ordered BaGaAlSe₃.₅S₀.₅ in Cm, No. 8 was studied in PET-OMAD-S+D3(BJ) (machine-learned potential), where its volume equals 26.2 Å³/atom.
Within PET-MAD-S 1.6 (machine-learned potential), ZrTiN2H2 in P4mm is found to have a volume of 10.7 Å³/atom.
CaAgAuGeS₄ in C2, No. 5 was studied in r2SCAN, where its volume equals 23.0 Å³/atom.
Within r2SCAN, Ta₂CuCo₃Al₃ in Amm2, No. 38 is found to have a volume of 13.4 Å³/atom.
Ga₃Al₂N₂As₃ in R3m, No. 160 was studied in r2SCAN, where its volume equals 17.7 Å³/atom.
Sr₄AsPClBr in P2/m, No. 10 was studied in HSE06, where its volume equals 31.8 Å³/atom.
Within Stillinger-Weber (force field), Cd4ZnSe5 in I-4 is found to have a volume of 26.6 Å³/atom.
Within r2SCAN, Zr₂Ni₃ in Cmce, No. 64 is found to have a volume of 15.2 Å³/atom.
Within r2SCAN, ordered Hf₀.₅Zr₀.₅WAg in Imma, No. 74 is found to have a volume of 18.1 Å³/atom.
Within PET-OMAD-S (machine-learned potential), TaTiNb5V5 in P2/m is found to have a volume of 15.6 Å³/atom.
Within r2SCAN+D3(BJ)-ATM, ordered Hf₀.₅Zr₀.₅TaSn in Fmm2, No. 42 is found to have a volume of 20.8 Å³/atom.
Within r2SCAN, kesterite CuAgZnSnS₄ is found to have a volume of 21.3 Å³/atom.